- Ta3B2 in P4/mbm, no. 127, (310) surface plane: r2SCAN work function Φ 4.26 eV
- BaMgBe4 in P6/mmm, no. 191, (10-11) surface plane: PBEsol γ_surf 0.95 J/m^2
- In2ClF2 in I4/mmm: r²SCAN+rVV10, from the Fermi surface average plasma frequency 2.59 eV
- magnesium metaborate in R-3, no. 148: r2SCAN magnetization M 0.00 μB per atom
- FeCo3 in Fm-3m: r2SCAN site magnetic moment (max.) 2.94 μB, magnetisation μ0M 2.24 T, spin polarization ratio at the Fermi energy (absolute value) 71 %, energetic preference for ferromagnetism over the lowest-lying alternative ordering 290 meV per magnetic atom
- Hf2Zr3Pt3 in P6_3/mcm, no. 193: r²SCAN with the coupling to phonons linear specific heat coefficient at the r2SCAN level 27.14 mJ/(mol K²)
- La3Pb in Pm-3m, no. 221: r²SCAN+rVV10 ρ 8.07 g cm⁻³, cohesion energy 4.45 eV per atom, N(EF) 1.216 per eV per atom
- Ca3FeSb in Pm-3m: r2SCAN K0 31 GPa
- DySi3O in P-3m1, no. 164: r²SCAN+rVV10, from the elastic constants compressional wave speed in the polycrystal 6.51 km s⁻¹, polycrystalline transverse sound velocity 3.83 km s⁻¹, Debye characteristic temperature from elastic data 479 K
- Sc2Be4C5 in C2/m, no. 12: r2SCAN magnetization M 0.00 μB per atom
- Zn2AlAsSe2 in Cmc2_1, no. 36: DD-RSH-CAM with spin-orbit coupling computed energy by which the lowest direct gap exceeds the band gap with the DD-RSH-CAM functional 0.00 eV
- SnBi2Sb2 in P-3m1, no. 164, (01-11) surface plane: r2SCAN work function Φ 4.23 eV
- CsGe8H in P2_1/m, no. 11: HSE06 optical birefringence at a wavelength of 193 nm based on the HSE06 electronic structure 0.499, n(193 nm, HSE06) 1.19
- Re4PS8Br2 in P-1, no. 2: vdW-DF-cx atomic volume 21.8 Å³/atom
- YAlB4 in Cmmm, no. 65, (001) surface plane: r2SCAN work function Φ 3.14 eV
- barium gallate in Pna2_1, no. 33, (110) surface plane: r2SCAN ionization potential 5.12 eV
- PtSiS in Pmn21, temperature: 300: Boltzmann equation in PET-MAD, on a structure that the potential relaxed and DFT didn't direction-averaged lattice thermal conductivity at 300 K from the phonon BTE with a machine-learning interatomic potential 30.41 W/m-K, lattice thermal conductivity along the most conductive direction at 300 K from the Boltzmann transport equation with a machine-learned potential 36.37 W/m-K, LTC in the most thermally resistive direction at 300 K from the phonon Boltzmann equation with MLIP force constants 20.38 W/m-K, max-to-min anisotropy ratio of the phonon thermal conductivity at 300 K from BTE calculations with a machine-learned force field 1.78, Tr(κL)/3 of the isotope-pure crystal at 300 K from the phonon Boltzmann equation with an ML interatomic potential 30.99 W/m-K, mean relative phonon linewidth at 300 K (BTE, machine-learning potential) 0.38 %
- CoNi5Si2 in P4/mmm, no. 123: r2SCAN site magnetic moment (max.) 1.14 μB, magnetisation μ0M 0.00 T, spin polarization ratio at the Fermi energy (absolute value) 0.00 %, energetic preference for ferromagnetism over the lowest-lying alternative ordering -11 meV per magnetic atom
- Nb2Ni in P4_2/mnm, no. 136: r²SCAN, at 300 K with vibrations mean atomic volume at T = 300 K (r²SCAN, lattice vibrations included) 15.57 Å³/atom
- Cs2ZnSnTe4 in I-42m, no. 121: r²SCAN+rVV10 LTC in the direction of easiest heat flow at 300 K from the phonon Boltzmann equation at the r2SCAN level 1.92 W/m-K
- cadmium tin arsenide in I-42d, no. 122, temperature: 300, grain: 50: Boltzmann equation in PET-MAD, on a structure that the potential relaxed and DFT didn't direction-averaged lattice thermal conductivity at 300 K from the phonon BTE with a machine-learning interatomic potential 10.16 W/m-K, lattice thermal conductivity along the most conductive direction at 300 K from the Boltzmann transport equation with a machine-learned potential 10.29 W/m-K, LTC in the most thermally resistive direction at 300 K from the phonon Boltzmann equation with MLIP force constants 10.10 W/m-K, max-to-min anisotropy ratio of the phonon thermal conductivity at 300 K from BTE calculations with a machine-learned force field 1.02, Tr(κL)/3 of the isotope-pure crystal at 300 K from the phonon Boltzmann equation with an ML interatomic potential 10.32 W/m-K, mean relative phonon linewidth at 300 K (BTE, machine-learning potential) 1.47 % [lab value: thermal conductivity 4 W/(m K) (chalcopyrite, 300 K)]
- Sn2TeSe in P21/c: r²SCAN+rVV10 lattice contribution to the thermal conductivity along a at 300 K (Boltzmann transport, r2SCAN functional) 1.52 W/m-K, phonon thermal conductivity along b at 300 K from r²SCAN Boltzmann transport calculations 0.98 W/m-K, lattice thermal conductivity along [001] at 300 K obtained by solving the BTE with r2SCAN force constants 0.67 W/m-K, thermal-conductivity-weighted median phonon mean free path at 300 K from r2SCAN BTE calculations 15.7 nm, κL (avg., isotopically pure, 300 K, r2SCAN-BTE) 1.07 W/m-K, relative weight of four-phonon processes in the scattering of heat-conducting phonons at 300 K (r2SCAN Boltzmann transport) 15.9 %
- AlTi4N5 in P3m1, no. 156, (10-14) surface plane: r2SCAN γ_surf 1.58 J/m^2
- Cs3Al3OSe4S in P-1, no. 2: r2SCAN K0 15 GPa